| Crystal | Case | Functional | Remark | Result |
|---|---|---|---|---|
| ZrO2:La,Ta (6.25 and 6.25 cat%, respectively) in the monoclinic P21/c phase | +2% biaxial strain relative to the polar phase's (001) plane, lowest-energy orientation for this phase, one Zr28La2Ta2O64 SQS cell | DFT (r2SCAN) | not checked against measurements | tr(ε^S)/3 (static, relative) 22.3; clamped out-of-plane static permittivity, with the long and twofold axes both in the film plane 25.8; one third of the trace of the optical dielectric tensor 4.85; minimum principal value of the static relative permittivity tensor at fixed strain 18.0; intermediate principal clamped static permittivity ε^S 22.4; largest principal low-frequency dielectric constant, clamped (fixed strain) 26.6 |
| t-phase ZrO2 (space group P42/nmc) with 3.12 cation% Sc and 3.12 cation% Ta | fully relaxed Zr30ScTaO64 supercell, one special quasi-random structure | DFT (PBEsol) | the same calculation in r2SCAN+rVV10 missed its lab check; functionals disagree widely | tr(ε^S)/3 (static, relative) 64.3; minimum principal value of the static relative permittivity tensor at fixed strain 20.0; intermediate principal clamped static permittivity ε^S 84.2; largest principal low-frequency dielectric constant, clamped (fixed strain) 88.6 |
| anatase TiO2 with 2 Zn for Ti and 4 Ta for Ti in 12 formula units | lowest arrangement found, stress-free, space group P-1, the ideal anatase cell's axes a ≤ b, single domain at 0 K and fixed strain | DFT (LDA) | the same calculation in r2SCAN+rVV10 missed its lab check | orientationally averaged static dielectric constant 30.8; static dielectric constant along a 37.2; zero-frequency dielectric constant for E ∥ b 33.4; c-axis static dielectric constant 21.9 |
| t-phase ZrO2 (space group P42/nmc) with 3.12 cation% Lu and 3.12 cation% Ta | fully relaxed Zr30LuTaO64 supercell, one special quasi-random structure | DFT (r2SCAN) | the same calculation in r2SCAN+rVV10 missed its lab check; functionals disagree widely | tr(ε^S)/3 (static, relative) 74.7; minimum principal value of the static relative permittivity tensor at fixed strain 19.4; intermediate principal clamped static permittivity ε^S 92.5; largest principal low-frequency dielectric constant, clamped (fixed strain) 112.2 |
| monoclinic ZrO2, space group P21/c, doped with gallium (6.25% of cation sites) and containing 1.56% compensating oxygen vacancies | -2% biaxial strain relative to the polar phase's (001) plane, lowest-energy orientation for this phase, one Zr30Ga2O63 SQS cell | DFT (PBEsol) | not checked against measurements | tr(ε^S)/3 (static, relative) 19.8; static permittivity normal to the film at fixed strain, with its long axis along the film's normal and its twofold axis in the film's plane 17.0; one third of the trace of the optical dielectric tensor 5.27; minimum principal value of the static relative permittivity tensor at fixed strain 16.6; intermediate principal clamped static permittivity ε^S 20.9; largest principal low-frequency dielectric constant, clamped (fixed strain) 22.0 |
| ZrO2:Al,W (12.5 and 6.25 cat%, respectively) in the monoclinic P21/c phase | fully relaxed Zr26Al4W2O64 supercell, one special quasi-random structure | r2SCAN+rVV10 | - | tr(ε^S)/3 (static, relative) 22.1; minimum principal value of the static relative permittivity tensor at fixed strain 16.3; intermediate principal clamped static permittivity ε^S 21.3; largest principal low-frequency dielectric constant, clamped (fixed strain) 28.8 |
| Pca2₁ Hf0.5Zr0.5O2 with 3.12% Sr on cation sites, compensated by vacancies on 1.56% of O sites | (111) film, +3% epitaxial strain, one Zr16Hf15SrO63 SQS supercell | r2SCAN+rVV10 | not checked against measurements | tr(ε^S)/3 (static, relative) 29.0; out-of-plane static relative permittivity of the film, strain-clamped 28.4; one third of the trace of the optical dielectric tensor 4.82; ε_aa(0) at fixed strain, a being the long axis 22.6; static dielectric constant along b at fixed strain 29.9; static dielectric tensor component ε_33 at fixed strain, with 3 along the polar axis c 34.4 |
| m-phase ZrO2 (P21/c) with a silicon content of 12.5% of all cations | fully relaxed Zr28Si4O64 supercell, one special quasi-random structure | hybrid DFT (HSE06) | the monoclinic phase is strongly distorted; a more distorted form of the stress-free monoclinic phase is lower | tr(ε^S)/3 (static, relative) 21.2; minimum principal value of the static relative permittivity tensor at fixed strain 17.8; intermediate principal clamped static permittivity ε^S 21.3; largest principal low-frequency dielectric constant, clamped (fixed strain) 24.5 |
| HfO2 (polar orthorhombic, No. 29) doped with Sc and W on 6.25% and 3.12% of the cation sites respectively | fully relaxed Hf29Sc2WO64 supercell, one special quasi-random structure | DFT (LDA) | - | tr(ε^S)/3 (static, relative) 21.8; ε_aa(0) at fixed strain, a being the long axis 19.5; static dielectric constant along b at fixed strain 24.1; static dielectric tensor component ε_33 at fixed strain, with 3 along the polar axis c 21.8 |
| polar orthorhombic (Pca21) Hf0.5Zr0.5O2 with Ce on 18.8% of the cation sites | fully relaxed Hf13Zr13Ce6O64 supercell, one special quasi-random structure | DFT (LDA) | - | tr(ε^S)/3 (static, relative) 27.7; ε_aa(0) at fixed strain, a being the long axis 23.2; static dielectric constant along b at fixed strain 28.2; static dielectric tensor component ε_33 at fixed strain, with 3 along the polar axis c 31.8 |
| polar orthorhombic (Pca21) Hf0.5Zr0.5O2 with La on 6.25% of the cation sites and compensating vacancies on 1.56% of the O sites | (001) film at +2% biaxial strain, one quasi-random Hf15Zr15La2O63 cell | r2SCAN+rVV10 | not checked against measurements | tr(ε^S)/3 (static, relative) 26.3; out-of-plane static relative permittivity of the film, strain-clamped 27.5; one third of the trace of the optical dielectric tensor 4.84; ε_aa(0) at fixed strain, a being the long axis 22.4; static dielectric constant along b at fixed strain 29.0; static dielectric tensor component ε_33 at fixed strain, with 3 along the polar axis c 27.5 |
| perovskite BaTiO3:Y,F (1 Y_Ti + 1 F_O per 8 f.u.) | 0 K clamped monodomain response, lowest-energy atomic arrangement found, zero-stress geometry in P1, axes a_pc ≤ b_pc ≤ c_pc | DFT (LDA) | the same calculation in r2SCAN+rVV10 missed its lab check; the cell is polar, so this may be a frozen ferroelectric's response | orientationally averaged static dielectric constant 40.6; static dielectric constant along a 46.7; zero-frequency dielectric constant for E ∥ b 38.7; c-axis static dielectric constant 36.2 |
| monoclinic (P21/c) ZrO2 with Y on 3.12% of the cation sites and Nb on 3.12% of the cation sites | stress-free, one quasi-random Zr30YNbO64 cell | DFT (LDA) | - | tr(ε^S)/3 (static, relative) 19.8; minimum principal value of the static relative permittivity tensor at fixed strain 16.1; intermediate principal clamped static permittivity ε^S 20.7; largest principal low-frequency dielectric constant, clamped (fixed strain) 22.7 |
| (Al + F)-doped rutile TiO2 (16-f.u. cell, 1 Ti replaced with Al, 1 O replaced with F) | stress-free monoclinic cell (Cm), most stable ordering examined, axes of the rutile prototype with a ≤ b, constant-strain values for one domain at 0 K | DFT (PBEsol) | the same calculation in r2SCAN+rVV10 missed its lab check; the cell is polar, so this may be a frozen ferroelectric's response; undoped rutile TiO2 comes out much too soft | orientationally averaged static dielectric constant 312; static dielectric constant along a 199; zero-frequency dielectric constant for E ∥ b 199; c-axis static dielectric constant 540 |
| monoclinic (P21/c) ZrO2 with Si on 6.25% of the cation sites | clamped to the polar phase's (111) plane at +1% biaxial strain, in its own lowest orientation, one quasi-random Zr30Si2O64 cell | DFT (r2SCAN) | not checked against measurements; the monoclinic phase is strongly distorted | tr(ε^S)/3 (static, relative) 29.9; out-of-plane static dielectric constant at constant strain, long axis about 55° and twofold axis about 55° off the film normal, the normal lying in its acute angle 22.9; one third of the trace of the optical dielectric tensor 4.73; minimum principal value of the static relative permittivity tensor at fixed strain 18.7; intermediate principal clamped static permittivity ε^S 26.6; largest principal low-frequency dielectric constant, clamped (fixed strain) 44.4 |
| polar orthorhombic (Pca21) Hf0.5Zr0.5O2 with La on 6.25% of the cation sites and Ta on 6.25% of the cation sites | (001) film at -2% biaxial strain, one quasi-random Hf14Zr14La2Ta2O64 cell | DFT (PBEsol) | not checked against measurements | tr(ε^S)/3 (static, relative) 24.6; out-of-plane static relative permittivity of the film, strain-clamped 26.2; one third of the trace of the optical dielectric tensor 5.39; ε_aa(0) at fixed strain, a being the long axis 21.2; static dielectric constant along b at fixed strain 26.4; static dielectric tensor component ε_33 at fixed strain, with 3 along the polar axis c 26.2 |
| monoclinic HfO2, space group P21/c, doped with neodymium (6.25% of cation sites) and containing 1.56% compensating oxygen vacancies | +2% biaxial strain relative to the polar phase's (001) plane, lowest-energy orientation for this phase, one Hf30Nd2O63 SQS cell | r2SCAN+rVV10 | not checked against measurements | tr(ε^S)/3 (static, relative) 17.8; clamped out-of-plane static permittivity, with the long and twofold axes both in the film plane 20.3; one third of the trace of the optical dielectric tensor 4.53; minimum principal value of the static relative permittivity tensor at fixed strain 15.1; intermediate principal clamped static permittivity ε^S 18.1; largest principal low-frequency dielectric constant, clamped (fixed strain) 20.3 |
| HfO2 (polar orthorhombic, No. 29) doped with In and Ta on 6.25% and 6.25% of the cation sites respectively | fully relaxed Hf28In2Ta2O64 supercell, one special quasi-random structure | DFT (LDA) | - | tr(ε^S)/3 (static, relative) 21.5; ε_aa(0) at fixed strain, a being the long axis 19.3; static dielectric constant along b at fixed strain 23.8; static dielectric tensor component ε_33 at fixed strain, with 3 along the polar axis c 21.3 |
| Al-doped m-ZrO2 (P21/c, 12.5% cation substitution, charge-compensating vacancies at 3.12% of O sites, dopants sequentially filling neighboring cation planes normal to the polar-phase b axis) | supercell of Zr28Al4O62, σ_ij = 0 for all components | DFT (LDA) | - | tr(ε^S)/3 (static, relative) 18.1; minimum principal value of the static relative permittivity tensor at fixed strain 15.9; intermediate principal clamped static permittivity ε^S 18.7; largest principal low-frequency dielectric constant, clamped (fixed strain) 19.8 |
| tetragonal (P42/nmc) ZrO2 with In on 6.25% of the cation sites and compensating vacancies on 1.56% of the O sites | stress-free, one quasi-random Zr30In2O63 cell | hybrid DFT (HSE06) | the same calculation in r2SCAN+rVV10 missed its lab check | tr(ε^S)/3 (static, relative) 51.7; minimum principal value of the static relative permittivity tensor at fixed strain 19.3; intermediate principal clamped static permittivity ε^S 62.9; largest principal low-frequency dielectric constant, clamped (fixed strain) 73.0 |
| monoclinic (P21/c) ZrO2 with Al on 6.25% of the cation sites and F on 3.12% of the anion sites | stress-free, one quasi-random Zr30Al2O62F2 cell | hybrid DFT (HSE06) | - | tr(ε^S)/3 (static, relative) 19.3; minimum principal value of the static relative permittivity tensor at fixed strain 16.1; intermediate principal clamped static permittivity ε^S 20.2; largest principal low-frequency dielectric constant, clamped (fixed strain) 21.7 |
| monoclinic (P21/c) HfO2 with Sr on 3.12% of the cation sites and compensating vacancies on 1.56% of the O sites | clamped to the polar phase's (001) plane at +3% biaxial strain, in its own lowest orientation, one quasi-random Hf31SrO63 cell | DFT (LDA) | not checked against measurements | tr(ε^S)/3 (static, relative) 17.8; clamped out-of-plane static permittivity, with the long and twofold axes both in the film plane 19.7; one third of the trace of the optical dielectric tensor 4.90; minimum principal value of the static relative permittivity tensor at fixed strain 15.2; intermediate principal clamped static permittivity ε^S 18.6; largest principal low-frequency dielectric constant, clamped (fixed strain) 19.7 |
| tetragonal polymorph of ZrO2 (P42/nmc) with 12.5% of its cations replaced by Y, one cation plane normal to the polar phase's b axis being filled before the adjacent one is started, and 3.12% of its O sites left vacant to balance the charge | supercell of Zr28Y4O62, σ_ij = 0 for all components | DFT (r2SCAN) | the same calculation in r2SCAN+rVV10 missed its lab check; the tetragonal cell is distorted, and is tetragonal only on average | tr(ε^S)/3 (static, relative) 34.8; minimum principal value of the static relative permittivity tensor at fixed strain 27.8; intermediate principal clamped static permittivity ε^S 38.2; largest principal low-frequency dielectric constant, clamped (fixed strain) 38.4 |
| ZrO2:Al,Ta (3.12 and 3.12 cat%, respectively) in the monoclinic P21/c phase | fully relaxed Zr30AlTaO64 supercell, one special quasi-random structure | DFT (r2SCAN) | - | tr(ε^S)/3 (static, relative) 20.3; minimum principal value of the static relative permittivity tensor at fixed strain 16.8; intermediate principal clamped static permittivity ε^S 21.2; largest principal low-frequency dielectric constant, clamped (fixed strain) 23.0 |
| monoclinic P21/c Hf0.5Zr0.5O2 | +2% biaxial strain relative to the polar phase's (111) plane, lowest-energy orientation for this phase, one Hf16Zr16O64 SQS cell | r2SCAN+rVV10 | not checked against measurements | tr(ε^S)/3 (static, relative) 19.8; static relative permittivity perpendicular to the film plane, strain held fixed, long axis inclined about 55° and twofold axis about 55° to the normal, the normal within the obtuse monoclinic angle 20.5; one third of the trace of the optical dielectric tensor 4.88; minimum principal value of the static relative permittivity tensor at fixed strain 16.7; intermediate principal clamped static permittivity ε^S 20.8; largest principal low-frequency dielectric constant, clamped (fixed strain) 21.8 |
| polar orthorhombic (Pca21) Hf0.5Zr0.5O2 with Ge on 6.25% of the cation sites | (111) film, -1% epitaxial strain, one Hf15Zr15Ge2O64 SQS supercell | DFT (PBEsol) | not checked against measurements | tr(ε^S)/3 (static, relative) 24.8; out-of-plane static relative permittivity of the film, strain-clamped 26.7; one third of the trace of the optical dielectric tensor 5.29; ε_aa(0) at fixed strain, a being the long axis 20.3; static dielectric constant along b at fixed strain 27.0; static dielectric tensor component ε_33 at fixed strain, with 3 along the polar axis c 27.0 |
| polar orthorhombic (Pca21) ZrO2 | (011) film at -2% biaxial strain | r2SCAN+rVV10 | not checked against measurements | tr(ε^S)/3 (static, relative) 24.0; out-of-plane static relative permittivity of the film, strain-clamped 25.9; one third of the trace of the optical dielectric tensor 5.07; ε_aa(0) at fixed strain, a being the long axis 20.1; static dielectric constant along b at fixed strain 25.7; static dielectric tensor component ε_33 at fixed strain, with 3 along the polar axis c 26.1 |
| ZrO2 (polar orthorhombic, No. 29) doped with Ba and W on 6.25% and 6.25% of the cation sites respectively | fully relaxed Zr28Ba2W2O64 supercell, one special quasi-random structure | r2SCAN+rVV10 | linear only in small fields; functionals disagree widely | tr(ε^S)/3 (static, relative) 37.4; ε_aa(0) at fixed strain, a being the long axis 25.2; static dielectric constant along b at fixed strain 37.9; static dielectric tensor component ε_33 at fixed strain, with 3 along the polar axis c 49.1 |
| monoclinic ZrO2, space group P21/c, doped with lanthanum (6.25% of cation sites) and containing 1.56% compensating oxygen vacancies | 0% biaxial strain relative to the polar phase's (001) plane, lowest-energy orientation for this phase, one Zr30La2O63 SQS cell | DFT (r2SCAN) | not checked against measurements | tr(ε^S)/3 (static, relative) 21.1; static permittivity normal to the film at fixed strain, with its long axis along the film's normal and its twofold axis in the film's plane 17.8; one third of the trace of the optical dielectric tensor 4.85; minimum principal value of the static relative permittivity tensor at fixed strain 17.5; intermediate principal clamped static permittivity ε^S 22.8; largest principal low-frequency dielectric constant, clamped (fixed strain) 23.1 |
| polar orthorhombic (Pca2_1) Hf0.5Zr0.5O2, Y on 6.25% of cation sites, Gd on 6.25% of cation sites, compensating O vacancies on 3.12% of O sites | fully relaxed Hf14Zr14Y2Gd2O62 supercell, one special quasi-random structure | r2SCAN+rVV10 | - | tr(ε^S)/3 (static, relative) 24.0; ε_aa(0) at fixed strain, a being the long axis 20.5; static dielectric constant along b at fixed strain 24.0; static dielectric tensor component ε_33 at fixed strain, with 3 along the polar axis c 27.6 |
| Pca2₁ ZrO2 with 6.25% In on cation sites, compensated by vacancies on 1.56% of O sites | (111) film, -2% epitaxial strain, one Zr30In2O63 SQS supercell | DFT (r2SCAN) | not checked against measurements | tr(ε^S)/3 (static, relative) 24.6; out-of-plane static relative permittivity of the film, strain-clamped 25.8; one third of the trace of the optical dielectric tensor 4.98; ε_aa(0) at fixed strain, a being the long axis 20.4; static dielectric constant along b at fixed strain 25.2; static dielectric tensor component ε_33 at fixed strain, with 3 along the polar axis c 28.3 |
| perovskite-type SrTiO3 co-doped on the Ti sublattice with 1 Mg and 1 W per 4 formula units | lowest arrangement found, stress-free, space group P-1, pseudocubic axes a ≤ b ≤ c, single domain at 0 K and fixed strain | DFT (PBEsol) | the same calculation in r2SCAN+rVV10 missed its lab check; functionals disagree over twofold along one direction; omits the quantum motion that keeps real SrTiO3 non-polar | orientationally averaged static dielectric constant 231; static dielectric constant along a 288; zero-frequency dielectric constant for E ∥ b 257; c-axis static dielectric constant 149 |